## Cu₂ZnSnSe₄ (CZTSe) in I4̄2m
DFT-r2SCAN results
vibrational free energy (50 K): 25 meV/atom
vibrational free energy (100 K): 20 meV/atom
vibrational free energy (200 K): -3 meV/atom
vibrational free energy (298 K): -38 meV/atom
vibrational free energy (600 K): -187 meV/atom
vibrational free energy (1000 K): -445 meV/atom

## Rb₂Se₃ in Cmc2₁
r²SCAN+rVV10 results
vibrational free energy (50 K): 17 meV/atom
vibrational free energy (100 K): 8 meV/atom
vibrational free energy (200 K): -24 meV/atom
vibrational free energy (298 K): -67 meV/atom
vibrational free energy (600 K): -246 meV/atom
vibrational free energy (1000 K): -542 meV/atom

## GaRhO₃ in R3̄
DFT-r2SCAN results
vibrational free energy (50 K): 73 meV/atom
vibrational free energy (100 K): 72 meV/atom
vibrational free energy (200 K): 66 meV/atom
vibrational free energy (298 K): 53 meV/atom
vibrational free energy (600 K): -22 meV/atom
vibrational free energy (1000 K): -176 meV/atom

## scheelite-type yttrium orthovanadate
DFT-r2SCAN results
vibrational free energy (50 K): 73 meV/atom
vibrational free energy (100 K): 71 meV/atom
vibrational free energy (200 K): 63 meV/atom
vibrational free energy (298 K): 48 meV/atom
vibrational free energy (600 K): -33 meV/atom
vibrational free energy (1000 K): -195 meV/atom

## Nd₃BeCrS₇ in P6₃
DFT-r2SCAN results
vibrational free energy (50 K): 41 meV/atom
vibrational free energy (100 K): 38 meV/atom
vibrational free energy (200 K): 23 meV/atom
vibrational free energy (298 K): -1 meV/atom
vibrational free energy (600 K): -118 meV/atom
vibrational free energy (1000 K): -332 meV/atom

## Mg₃MoN₄ in C2/m
DFT-r2SCAN results
vibrational free energy (50 K): 78 meV/atom
vibrational free energy (100 K): 77 meV/atom
vibrational free energy (200 K): 71 meV/atom
vibrational free energy (298 K): 59 meV/atom
vibrational free energy (600 K): -12 meV/atom
vibrational free energy (1000 K): -161 meV/atom

## ZnNiF₅ in C2/c
r²SCAN+U results
vibrational free energy (50 K): 53 meV/atom
vibrational free energy (100 K): 51 meV/atom
vibrational free energy (200 K): 38 meV/atom
vibrational free energy (298 K): 17 meV/atom
vibrational free energy (600 K): -86 meV/atom
vibrational free energy (1000 K): -279 meV/atom

## C15 HfNi₂ in Fd3̄m
DFT-r2SCAN results
vibrational free energy (50 K): 30 meV/atom
vibrational free energy (100 K): 26 meV/atom
vibrational free energy (200 K): 5 meV/atom
vibrational free energy (298 K): -26 meV/atom
vibrational free energy (600 K): -165 meV/atom
vibrational free energy (1000 K): -408 meV/atom

## ZnInCrSe4 in Imma
DFT-r2SCAN results
vibrational free energy (50 K): 28 meV/atom
vibrational free energy (100 K): 24 meV/atom
vibrational free energy (200 K): 3 meV/atom
vibrational free energy (298 K): -29 meV/atom
vibrational free energy (600 K): -170 meV/atom
vibrational free energy (1000 K): -416 meV/atom

## R-niobia in C2/m
DFT-r2SCAN results
vibrational free energy (50 K): 71 meV/atom
vibrational free energy (100 K): 69 meV/atom
vibrational free energy (200 K): 61 meV/atom
vibrational free energy (298 K): 45 meV/atom
vibrational free energy (600 K): -39 meV/atom
vibrational free energy (1000 K): -205 meV/atom

## YAl in Cmcm
DFT-r2SCAN results
vibrational free energy (50 K): 32 meV/atom
vibrational free energy (100 K): 29 meV/atom
vibrational free energy (200 K): 11 meV/atom
vibrational free energy (298 K): -18 meV/atom
vibrational free energy (600 K): -149 meV/atom
vibrational free energy (1000 K): -382 meV/atom

## Ba₃Al₄O₉ in P1̄
DFT-r2SCAN results
vibrational free energy (50 K): 72 meV/atom
vibrational free energy (100 K): 70 meV/atom
vibrational free energy (200 K): 59 meV/atom
vibrational free energy (298 K): 42 meV/atom
vibrational free energy (600 K): -47 meV/atom
vibrational free energy (1000 K): -219 meV/atom

## La3SbO4Cl4 in Pmm2
DFT-r2SCAN results
vibrational free energy (50 K): 41 meV/atom
vibrational free energy (100 K): 38 meV/atom
vibrational free energy (200 K): 23 meV/atom
vibrational free energy (298 K): -2 meV/atom
vibrational free energy (600 K): -121 meV/atom
vibrational free energy (1000 K): -336 meV/atom

## 1T-tantalum diselenide
r²SCAN+rVV10 results
vibrational free energy (50 K): 28 meV/atom
vibrational free energy (100 K): 24 meV/atom
vibrational free energy (200 K): 4 meV/atom
vibrational free energy (298 K): -28 meV/atom
vibrational free energy (600 K): -168 meV/atom
vibrational free energy (1000 K): -413 meV/atom

## Ca₃Cr₂O₇ in Cmc2₁
r²SCAN+U results
vibrational free energy (50 K): 65 meV/atom
vibrational free energy (100 K): 64 meV/atom
vibrational free energy (200 K): 56 meV/atom
vibrational free energy (298 K): 40 meV/atom
vibrational free energy (600 K): -44 meV/atom
vibrational free energy (1000 K): -211 meV/atom

## LiGdSe₂ in R3̄m
DFT-r2SCAN results
vibrational free energy (50 K): 24 meV/atom
vibrational free energy (100 K): 19 meV/atom
vibrational free energy (200 K): -3 meV/atom
vibrational free energy (298 K): -38 meV/atom
vibrational free energy (600 K): -186 meV/atom
vibrational free energy (1000 K): -444 meV/atom